Computed values

SrIrSi3 in I4mm / r²SCAN / energy width ΔE of the hyperbolic window 0.00 eV / mean interband ε″ (800–2500 nm) 44
Y2Ag3 in I4/mmm / r²SCAN / energy width ΔE of the hyperbolic window 0.00 eV / mean interband ε″ (800–2500 nm) 25
La3Pt2Ga3 in Cmcm / r²SCAN / energy width ΔE of the hyperbolic window 0.00 eV / mean interband ε″ (800–2500 nm) 39
Ta3V2Ru in P4/mmm / r²SCAN / energy width ΔE of the hyperbolic window 0.00 eV / mean interband ε″ (800–2500 nm) 37
ZrPtCu in I4mm / r²SCAN / energy width ΔE of the hyperbolic window 0.00 eV / mean interband ε″ (800–2500 nm) 10
Sr3Rh2Sn7 in Cmmm / r²SCAN / energy width ΔE of the hyperbolic window 0.00 eV / mean interband ε″ (800–2500 nm) 37
PdAuBi in Cmcm / r²SCAN / energy width ΔE of the hyperbolic window 0.00 eV / mean interband ε″ (800–2500 nm) 45
CaNi4B4 in P42/n / r²SCAN / energy width ΔE of the hyperbolic window 0.00 eV / mean interband ε″ (800–2500 nm) 32